Calculated properties

m-HfO2, W interstitial defect, charge -1, spin 1/2, about C1 symmetry, nucleus: O with 1 W at 2.11 Å and 3 Hf at 2.11 to 2.17 Å, 2.11 Å from the atom with the most spin by DD-PBE0 on HSE06 geometries => ¹⁷O isotropic hyperfine coupling constant -2.66 MHz, anisotropic part b of the ¹⁷O hyperfine interaction (A∥ = a_iso + 2b) -6.34 MHz, ¹⁷O quadrupolar coupling constant C_Q -2.32 MHz, spin-up minus spin-down electron count in the atom's Voronoi cell 0.050 electrons
α-quartz O2Si (space group P3_221), H–B complex (H_i–B_Si), charge -1, spin 1/2, about C1 symmetry, nucleus: O with 2 Si at 1.60 to 1.63 Å, 2.35 Å from the atom with the most spin by PBEsol on HSE06 geometries (remark: this charge is never the stable one) => ¹⁷O isotropic hyperfine coupling constant -29.2 MHz, anisotropic part b of the ¹⁷O hyperfine interaction (A∥ = a_iso + 2b) -4.21 MHz, ¹⁷O quadrupolar coupling constant C_Q -5.40 MHz, spin-up minus spin-down electron count in the atom's Voronoi cell 0.027 electrons
α-Al2O3, O–O complex (O_i–O_i), charge +1, spin 1/2, about C1 symmetry, nucleus: O with 1 O at 1.39 Å and 2 Al at 1.80 to 1.83 Å, part of the defect, 2.14 Å from the atom with the most spin by HSE06 => ¹⁷O isotropic hyperfine coupling constant -1.84 MHz, anisotropic part b of the ¹⁷O hyperfine interaction (A∥ = a_iso + 2b) -9.73 MHz, ¹⁷O quadrupolar coupling constant C_Q -17.0 MHz, asymmetry parameter η 0.26, spin-up minus spin-down electron count in the atom's Voronoi cell 0.053 electrons, s-projected spin magnetization within the atom's PAW sphere 0.001 electrons